Computed values

PBEsol run on Ba2ZrSnO6 (Fm-3m) finished: V/N = 14.3 Å^3/atom
LDA run on GaP (F-43m, cubic), lattice parameters set to InP values finished: polycrystalline longitudinal elastic wave velocity vl = 4.674 km s⁻¹, polycrystalline transverse sound velocity = 3.360 km s⁻¹, elastic Debye temperature θD = 370.5 K; vs observed: unstrained GaP (zincblende, F-43m): Debye temperature = 445 K